{"compound": "K2LiGaF6", "space_group": "Fm-3m, #225", "method": "r²SCAN", "E_f [eV/atom]": -3.12}
{"compound": "ScZr3O", "space_group": "Pm-3m, #221", "method": "r²SCAN", "E_f [eV/atom]": -1.15}
{"compound": "HgBeSi2N4", "space_group": "I-4, #82", "method": "r²SCAN", "E_f [eV/atom]": -0.68}
{"compound": "KSi6O2N7", "space_group": "Cm, #8", "method": "HSE06", "E_f [eV/atom]": -1.50}
{"compound": "Cu2MoO5", "space_group": "C2/m", "method": "HSE06", "E_f [eV/atom]": -1.32}
{"compound": "Mg2In2S5", "space_group": "P-3m1, #164", "method": "r2SCAN+rVV10", "E_f [eV/atom]": -1.16}
{"compound": "Pr2Ga2Ge", "space_group": "Immm, #71", "method": "r²SCAN", "E_f [eV/atom]": -0.64}
{"compound": "PbHfO3 (lead hafnate)", "space_group": "R-3, #148", "method": "HSE06+D3", "E_f [eV/atom]": -2.56}